ordered Mg0.5Cd0.5S [P3m1], uniaxial strain ε = -1% along [1-100]
functional: PBE
lattice constant a: 4.096 Å
unit-cell edge length c: 6.689 Å
ρ: 3.406 g cm⁻³
avg. NN distance rNN: 2.490 Å
distance from cadmium to the closest atom in its first coordination shell: 2.546 Å
d_max from Cd to its first coordination shell: 2.567 Å

Sc2AlInN4 [Pmm2]
functional: PBEsol
lattice constant a: 3.138 Å
lattice parameter b: 4.472 Å
unit-cell edge length c: 6.223 Å
ρ: 5.471 g cm⁻³
avg. NN distance rNN: 2.168 Å
distance from nitrogen to the closest atom in its first coordination shell: 2.119 Å

copper indium aluminum oxide (Cu3In2AlO6) [C2/m]
functional: PBE
lattice constant a: 11.71 Å
lattice parameter b: 3.185 Å
unit-cell edge length c: 9.515 Å
ρ: 5.814 g cm⁻³
avg. NN distance rNN: 1.920 Å
lattice parameter β (conventional cell): 119.0 degrees

ordered Ge2.5Si0.5N4 [R-3m], uniaxial strain ε = -3.6% along [1-100]
functional: r²SCAN
lattice constant a: 5.623 Å
unit-cell edge length c: 14.14 Å
ρ: 6.331 g cm⁻³
avg. NN distance rNN: 1.887 Å
distance from germanium to the closest atom in its first coordination shell: 1.856 Å
d_max from Ge to its first coordination shell: 1.995 Å